formula; space group; case; functional; remark; result
bare W(110); -; "reaction toluidine → C7H8N* + H* (by C-H scission; toluidine = p-toluidine), 1.13 nm² cell"; RPBE//r²SCAN+rVV10; r2SCAN+rVV10 missed its lab check on barriers; "activation barrier relative to the adsorbed state 0.80 eV; saddle-point energy relative to the isolated reactants -0.46 eV"
F⁻ production by DEA to gas-phase GeF3(NH2) with GeF2(NH2) as the neutral fragment; -; -; PBE0-D3(BJ)//ωB97X-D3(BJ); not checked against measurements; Eth (thermochemical, 0 K) 1.94 eV
gas-phase reaction SiF3(NHMe) → SiHF3 + HN=CH2; -; -; ωB97M-V//PBE0-D3(BJ); not checked against measurements; "single-step enthalpy barrier at 298 K 338.5 kJ mol⁻¹; Δ‡G (one step, 298 K, 1 bar) 343 kJ mol⁻¹; Δ‡G (one step, 500 K, 1 bar) 346 kJ mol⁻¹; Δ‡G (one step, 700 K, 1 bar) 348 kJ mol⁻¹"
isolated slab with 7 metal-atom layers built from bulk ferroelectric Pca21 HfO2 in the (110) orientation; -; polar axis along c, clean surfaces; LDA on r²SCAN+rVV10 geometries; not checked against measurements; "γ_surf (mean of both faces) 2.00 J/m2; excess energy over the monoclinic bulk crystal (space group P21/c) 699.3 meV per cation; E(parent bulk) − E(monoclinic P21/c bulk) 48.6 meV per cation; size of the vacuum-level shift from one face to the other 0.12 eV"
RuO2 adsorbed on Ru(10-11); -; -; detailed balance with unit sticking on rev-vdW-DF2; this method missed its lab check on binding energies; "log10 of the desorption rate constant in s⁻¹ at 200 °C -47.7; log10 of the desorption rate constant in s⁻¹ at 300 °C -36.2; log10 of the desorption rate constant in s⁻¹ at 400 °C -28.2"
H_i in amorphous InGaZnO4 generated with a cooling rate of 270 K/ps; -; Fermi level at the conduction band edge, relative to ½H2; DFT-r2SCAN; "a learned potential made the glass; not checked against measurements"; "std. dev. over samples of E_f at the most stable site, charge +1 0.13 eV; sample-to-sample standard deviation of the defect formation energy at the lowest-energy site (q = -1, only hydride configurations counted at q = -1) 0.17 eV"
cubic Mo; No. 229; (112) CTB, ε⊥ = −3% (tension positive), energies as enthalpies at the resulting constant normal stress; PBEsol on r²SCAN geometries; not checked against measurements; planar fault energy 683 mJ/m²
wurtzite GaN; No. 186; v_N–Ge_Ga pair, most stable configuration of each charge state; DFT-HSE06; not checked against measurements; "lowest principal elastic dipole moment at charge 0 (positive sign: defect expands the lattice) -8.8 eV; intermediate principal elastic dipole component, charge 0 (sign convention: positive = expansive) -8.8 eV; largest principal value of the elastic dipole tensor in charge state 0 (positive for lattice expansion) 14.2 eV"
amorphous Al2O3 surface with an OH density of 7.2 nm⁻²; -; "MoCl5 adsorbed on a full inhibitor layer of benzotriazole (bound by benzotriazole + OH* → C6H4N3* + H2O; 3.6 per nm²), less one molecule per cell,, 1.11 nm² of surface per supercell"; r²SCAN+rVV10; "one patch of a glass that a learned potential made; the slab has a lower form"; "minimum Cl(molecule)–H(surface) distance 2.46 angstrom; d_min(Mo_molecule–N_inhibitor) 2.20 angstrom; vertical distance of the precursor's Mo above the undisturbed layer's highest heavy atom 0.2 angstrom; Q_Bader(adsorbate) -0.23 e"
silicon replacing one cobalt atom 0.9 Å beneath the CoSi(100) surface terminated by cobalt and silicon; -; structural relaxation displaces silicon from the site; r²SCAN+rVV10 on rescaled rev-vdW-DF2 geometries; "the same calculation in rev-vdW-DF2 missed its lab check on pure metals; the slab may have a lower magnetic state"; E_seg (vs. equivalent site 4.3 Å deep, negative when this site is preferred) -1.81 eV
alpha-quartz O2Si; No. 154; P_i center, using elemental reference phases for the atomic chemical potentials; r²SCAN with HSE06 band edges; "a lower state may be missing; not checked against measurements"; "midgap formation energy 4.64 eV; most stable charge state with the Fermi level at midgap 0.00 e"
Si(100)-(2×1), with one H on each dimer atom; -; reaction Si-H* + HfCl4 → Si-HfCl3* + HCl, 1.18 nm² cell, gas at 10 Pa; transition-state theory on ωB97M-V//r²SCAN+rVV10; "r2SCAN+rVV10 missed its lab check on sticking probabilities; with estimated vibrations"; log10 k_fwd (k_fwd in s⁻¹, adsorbed reactant) at 250 °C -5.6
adsorbed N(CH3)2 on the Al/Sc-terminated (111) surface of Al3Sc; -; slab area 1.16 × 10⁻¹⁴ cm² per cell; RPBE//rev-vdW-DF2; "not checked against measurements; the surface itself rearranges"; coverage-dependent average formation energy per adsorbate, θ = 6.0 nm⁻², relative to CH4, NH3 and H2 in the gas phase 2.89 eV
the gas-phase reaction RuO3 → RuO + O2; -; -; rev-vdW-DF2//PBE0-D3(BJ); "not checked against measurements; spin-orbit coupling is treated only roughly"; reaction enthalpy at 298 K 540.0 kJ mol⁻¹
an isolated pair of neutral As and Os atoms; -; lowest electronic state found, relative to the separate atoms; scalar-relativistic Hartree-Fock; "not checked against measurements; lacks spin-orbit coupling, which matters here"; "interaction energy at a separation of 1.6 Å 12.47 eV; interaction energy at a separation of 1.8 Å 4.293 eV; interaction energy at a separation of 2 Å 1.056 eV"
aqueous-phase scission of the hafnium–oxygen bond in Hf(OH)2F-OHf(OH)3 (a molecular model for HfO2) by H3PO4; -; 3 additional explicit waters, etchant concentration 1 mol/L, via initial coordination of the entering group to the metal; ωB97M-V/SMD//B3LYP-D4; "this method missed its lab check; the metal has fewer neighbors than in many solids, so may react far more easily than its film; the metal may hold too few waters; ωB97M-V's barriers on metals are below measured ones; forms with a further bridge, which can be much lower, were left out"; "ΔE‡_elec(gas) contribution to ΔG‡ (25 °C) 99.7 kJ mol⁻¹; continuum solvation contribution to the Gibbs energy of activation at 25 °C -26.4 kJ mol⁻¹; ΔZPVE term in ΔG‡ (25 °C) 1.5 kJ mol⁻¹; thermal enthalpy term ΔH‡_therm of the Gibbs energy of activation at 25 °C 0.9 kJ mol⁻¹; contribution of the entropy of activation to ΔG‡ at 25 °C (−TΔS‡) -2.6 kJ mol⁻¹"